Computed values

We ran r2SCAN+rVV10 on an unsupported (100) nanosheet comprising 8 cationic layers of antipolar Pbca-HfO$_2$ (clean slab, indexed to a 10.0 × 5.2 × 5.0 Å bulk cell) (remark: not checked against measurements) and found that its average bond length in cation layer 1 from the surface (averaged over both surfaces) is 2.075 angstrom, its average bond length in cation layer 2 from the surface (averaged over both surfaces) is 2.128 angstrom, its average bond length in cation layer 3 from the surface (averaged over both surfaces) is 2.135 angstrom and its average bond length in cation layer 4 from the surface (averaged over both surfaces) is 2.133 angstrom.
We ran r²SCAN on an O atom (bonded to 1 In, 1 Ga and 1 Zn; to 2 Ga and 3 Zn without the defect; 3.44 Å from the defect) at interstitial H (charge -1; as a hydroxyl; nearest metals Ga at 2.4 Å, Zn at 2.5 Å, Zn at 2.5 Å, Zn at 2.9 Å and Ga at 3.1 Å) in InGaZnO$_4$ (amorphous, low density, 5.53 g/cm³) (remark: not checked against measurements; a learned potential made the glass; it may ionize in a larger cell; metals trap two of the electrons, and in HSE06 such forms are almost never as stable as charge +1; includes a lasting rearrangement of the glass; without the cell's charged background, about 0.2 eV higher per unit of positive charge; with the core hole its sign may differ) and found that its initial-state O 1s core-level binding energy shift relative to the O average in the defect-free film is -0.40 eV and its O 1s binding energy shift in the initial-state approximation, relative to the same atom without the defect is -0.25 eV.
When the etch step (*O)2Si(OH)2 + H2O(g) + NH3(g) → (*O)Si(OH)3 + *OH + NH3(g) (H2O breaking the Si-O back bond, with NH3 as the proton's relay; once the site has reacted with 1 H2O) on α-cristobalite SiO$_2$(101) surface with 4.9 single silanols/nm² (lateral cell size: 1.63 nm²) is calculated with rev-vdW-DF2//r2SCAN+rVV10 (remark: r2SCAN+rVV10 missed its lab check on barriers; a higher saddle may lie on the way; the saddle covers only a later part of the step; the saddle covers only part of the step), the reverse activation energy relative to the adsorbed products is 0.41 eV.
When the reaction Cu(Me-amd)* → Cu(CH3NC(CH3)NCH2)* + H* on Al-terminated θ-CuAl2(001) (Me-amd: N,N'-dimethylacetamidinate) is calculated with harmonic transition-state theory on rev-vdW-DF2 (remark: this method missed its lab check on barriers; the surface itself rearranges), the 200 °C forward rate constant, log10(k/s⁻¹) is 5.5, the 300 °C forward rate constant, log10(k/s⁻¹) is 6.4, the 400 °C forward rate constant, log10(k/s⁻¹) is 7.1, the log10 k$_b$ (s⁻¹ per site, unit coverages) at 300 °C is 7.0 and the reactive sticking coefficient at 300 °C (log10) is 0.0.
We ran r²SCAN on an O atom (bonded to 1 In, 1 Ga and 1 Zn; 3.19 Å from the defect) at an O vacancy holding one H (charge +1; as H on metal; the missing O was bonded to 3 In and 1 Ga; nearest metals In at 2.0 Å, In at 2.2 Å, In at 2.3 Å, Ga at 2.8 Å and Zn at 3.2 Å) in amorphous oxide with a metal composition of In:Ga:Zn = 3:1:2 (remark: not checked against measurements; a learned potential made the glass; without the cell's charged background, about 0.2 eV higher per unit of positive charge; with the core hole its sign may differ) and found that its initial-state O 1s core-level binding energy shift relative to the O average in the defect-free film is -0.36 eV and its O 1s binding energy shift in the initial-state approximation, relative to the same atom without the defect is 0.13 eV.
We ran ωB97M-V/SMD//B3LYP-D4 on the transition state in the aqueous cleavage of the Al-N bond of [Al(OH)3-NH2]⁻ (a cluster model of AlN in an alkali) by acid hydrolysis with H3O⁺ (3 further explicit waters, etchant at 1 mol/L, hydrolysis; at this point: Al-N breaks) and found that its Wiberg bond index of the Al–N bond to the leaving group is 0.10, its intrinsic atomic orbital (IAO) charge on the Al center is 1.52 e and its q$_{IAO}$(leaving N) is -0.84 e.
When BH$_3$ on Mo(111) is calculated with detailed balance with unit sticking on rev-vdW-DF2 (remark: this method missed its lab check on binding energies), the log₁₀ of the desorption rate coefficient in s⁻¹ at 200 °C is -13.5, the log₁₀ of the desorption rate coefficient in s⁻¹ at 300 °C is -8.2 and the log₁₀ of the desorption rate coefficient in s⁻¹ at 400 °C is -4.6.
We ran PBEsol on HSE06 geometries on the ($\mathrm{H_{i}}$ + $\mathrm{V_{N}}$) complex in β-trisilicon tetranitride (charge -3, spin 1/2, on the N site with 3 Si at a mean 1.74 Å, about Cs symmetry, nucleus: Si with 4 N at 1.69 to 1.77 Å, 3.41 Å from the atom with the most spin) (remark: the isotropic part lacks core polarization) and found that its isotropic part of the ²⁹Si hyperfine tensor is -50.4 MHz and its ²⁹Si dipolar hyperfine coupling T (A∥ = a$_{iso}$ + 2T) is -2.15 MHz.
We ran PBEsol ΔSCF on r2SCAN+rVV10 geometries on an O atom (in CO; bonded to C; one of 2 alike) of the adsorbed product of the step W(CO)5* → W(CO)4* + CO* (earlier: W(CO)6 dissociates at its bond to CO) on pristine Ru(0001) (coverage = 0.99/nm2) (remark: its lab check passed, but had no case like this; the product may have lower forms) and found that its BE(O 1s) relative to the Fermi edge with single-line experimental calibration is 531.75 eV.
We ran GGA-PBEsol on the step along [1-11] on the (110) surface of MoSi2 (C11b structure, unreconstructed, one layer high, from the vicinal (3 2 -1) surface with terraces 9.8 Å wide, second lowest-energy edge termination in PBEsol at midway chemical potentials, whose least coordinated atom is Si with 5 neighbours, with 1 more Si atom per period than the crystal and its terraces would have, mean over the Si atoms with 8 neighbours within 3.13 Å) and found that its z − z$_{bulk}$ (z along the outward normal of the vicinal surface) is -0.04 angstrom and its average relative bond-length change Δd/d$_{bulk}$ is -0.4 %.
We ran transition-state theory on optB88-vdW//r2SCAN+rVV10 on the reaction Ru(C6H6)(chd) → Ru(C6H6)* + chd (Ru(C6H6)(chd) = (benzene)(1,3-cyclohexadiene)ruthenium) on Cu2O(100) with 5.6 bridging OH per nm² (a model of copper's native oxide) (1.43 nm² cell, gas at 10 Pa) (remark: r2SCAN+rVV10 missed its lab check on sticking probabilities; a lower path may exist; from a constrained structure, not a true saddle; with estimated vibrations) and found that its log10 of the net rate per site in s⁻¹ at 150 °C, ignoring competing reactions is -21.9, its log10 of the net rate per site in s⁻¹ at 250 °C, ignoring competing reactions is -18.1, its log10 of the net rate per site in s⁻¹ at 350 °C, ignoring competing reactions is -15.5 and its log10 of the net rate per site in s⁻¹ at 450 °C, ignoring competing reactions is -13.6.
We ran ωB97M-V//ωB97X-D3(BJ) on gaseous GeO2 (name: germanium dioxide) and found that its O 2p AO contribution to the excess-electron MO (optimized anion) is 50 %, its Ge 4s AO contribution to the excess-electron MO (optimized anion) is 26 %, its Ge 4p AO contribution to the excess-electron MO (optimized anion) is 15 %, its excess-electron orbital weight outside the occupied free-atom shells (relaxed anion) is 9 % and its excess-electron orbital RMS radius (optimised anion) is 1.8 angstrom.
We ran PBE0-D3(BJ) on gaseous Ga(NHMe)3 and found that its Ga-N bond length (central atom to ligand) is 1.810 angstrom, its IAO partial charge of the central Ga atom is 1.00 e and its QTAIM charge on the central Ga is 1.68 e.
We ran r²SCAN on near-interface Ge_In plus H in an a-Al$_2$O$_3$/a-In$_3$GaZn$_2$O$_8$ stack (d$_{int}$ = 2.3 Å (in a-In$_3$GaZn$_2$O$_8$, from interface #1)) (remark: one site in one model; not checked against measurements) and found that its energy required to remove the H atom to a free atom, with the Fermi level at the VBM of amorphous In$_3$GaZn$_2$O$_8$ is 4.80 eV, its binding energy of H relative to a free H atom (positive if bound), Fermi level at midgap of amorphous In$_3$GaZn$_2$O$_8$ is 4.21 eV and its energy released on binding a free H atom, with the Fermi level at the conduction-band minimum of amorphous In$_3$GaZn$_2$O$_8$ is 3.62 eV.
We ran r2SCAN on r2SCAN+rVV10 geometries on arsenic-doped 2H-MoS$_2$ (P63/mmc) at a doping level of 3.7×10²⁰ atoms/cm³ (1% S-site substitution) (layered crystal in bulk form, neutral dopant superlattice, r2SCAN+rVV10 cell parameters of the undoped host, SOC excluded) (remark: the same calculation in HSE06 missed its lab check) and found that its theoretical change in the gap between the host-like VBM and CBM on doping is -0.029 eV.
We ran transition-state theory on HSE06-D3(BJ)//r2SCAN+rVV10 with a ωB97M-V cluster correction on the reaction CH3* + H* → CH2* + H2(g) (elimination from an adsorbed fragment; the group's H leaves with the other site's H, and its C atom bonds to that site) at two neighbouring top atoms (Si-CH3 and Si-H) on otherwise H-covered 4H-SiC(0001) (0.98 nm² cell) (remark: not checked against measurements) and found that its barrier-crossing rate constant at 1100 °C expressed as log10(k/s⁻¹) is -1.2, its barrier-crossing rate constant at 1350 °C expressed as log10(k/s⁻¹) is 1.1 and its barrier-crossing rate constant at 1600 °C expressed as log10(k/s⁻¹) is 2.7.